{"compound": "KO6SbW(0 1 1) slab", "space_group": "Ima2, #46", "method": "DFT-r2SCAN", "remark": "may be polar", "surface formation energy [J m⁻²]": 1.01}
{"compound": "Pr2CuFeO6", "space_group": "P21/c", "method": "r2SCAN+U+rVV10", "bulk elastic modulus [GPa]": 174}
{"compound": "S2Sc4Sn", "space_group": "Cmcm, #63", "method": "DFT-r2SCAN", "heat of formation [eV atom⁻¹]": -1.48}
{"compound": "Rb2LiAlF6", "space_group": "Fm-3m", "method": "DFT-r2SCAN", "bulk elastic modulus [GPa]": 51}
{"compound": "C2F6Te2", "space_group": "P21/c, #14", "method": "r2SCAN+D4", "bulk elastic modulus [GPa]": 8}
{"compound": "CeS7Y4", "space_group": "Cm, #8", "method": "DFT-r2SCAN", "heat of formation [eV atom⁻¹]": -2.42}
{"compound": "Ga2N2Ti3V", "space_group": "P3m1, #156", "method": "DFT-r2SCAN", "G [GPa]": 122, "Young modulus [GPa]": 296}
{"compound": "pseudobrookite-type CoO5Ti2", "method": "r2SCAN+U", "G [GPa]": 70.3, "Young modulus [GPa]": 188}